Calculated properties

SbTe2 in No. 164 by DFT-r2SCAN → spin polarization P of the electric current (P < 0 for minority spin) 0.0 %, lowest Drude plasma frequency in any crystal direction 7.05 eV, largest principal value of the plasma frequency tensor 8.30 eV, ρλ product 9.6 10⁻¹⁶ Ω m², best-axis resistivity scaling figure of merit ρ_0 × λ 8.2 10⁻¹⁶ Ω m², resistivity scaling figure of merit ρ_0 × λ (worst axis) 10.5 10⁻¹⁶ Ω m²
Li2Ni2CoO5 in No. 12 by PBEsol, harmonic → PBEsol frequency of the lowest zone-center optical mode (imaginary given as negative) 174 1/cm, highest Γ-point phonon frequency without LO-TO splitting (PBEsol) 549 1/cm, lowest phonon frequency at cell-doubling q-points (PBEsol, negative if imaginary) 84 1/cm, largest imaginary phonon frequency from PBEsol (shown as negative, 0 if none) 0 1/cm, upper edge of the PBEsol phonon spectrum 569 1/cm, mean vibrational frequency calculated with the PBEsol functional 346 1/cm
rhombohedral PbZrO3 in R3m by DD-r²SCANH with spin-orbit coupling → DD-r2SCANH minimum direct gap minus fundamental gap 0.00 eV
rubidium fluosilicate in No. 225 by r²SCAN+rVV10 → volume per atom 15.9 Å^3/atom